| compound | space group | method | result |
|---|---|---|---|
| platinum aluminum boride Pt3AlB | R-3c | r2SCAN | permittivity at 633 nm (ε1) 10; permittivity at 633 nm (ε2) 21 |
| MnO4Se | Cmcm | r2SCAN+U | mean Bader basin volume (Mn) 10.1 Å³; mean Bader basin volume (Se) 8.4 Å³; mean Bader basin volume (O) 15.2 Å³ |
| Cu4Ge3SbSr2 | P-4m2 | r2SCAN | mean Bader charge (Sr) 1.38 e; mean Bader charge (Cu) -0.22 e; mean Bader charge (Ge) -0.51 e; mean Bader charge (Sb) -0.35 e |
| K3TaTe3S | R3m | HSE06 | theoretical band gap 1.98 eV |
| sodium lithium hafnium fluoride NaLi2HfF8 | I-4 | r2SCAN | states at Fermi level with spin-orbit coupling 0.64 per eV per atom; cohesive energy with spin-orbit coupling 4.68 eV/atom |
| Cu4O10Se3 | P-1 | r2SCAN | electron mass (at 4° from a) 4.3 m_e; electron mass (at 13° from [1−1−1]) 14 m_e |
| Ba-Pd-Bi compound Ba2PdBi6 | P-3m1 | r2SCAN+rVV10 | states at the Fermi level 0.76 per eV per atom |
| C14H10CuN4O6S2 | P-1 | r2SCAN+rVV10 | energy above hull 263 meV/atom; cohesive energy 5.09 eV/atom; density 1.85 g/cm³ |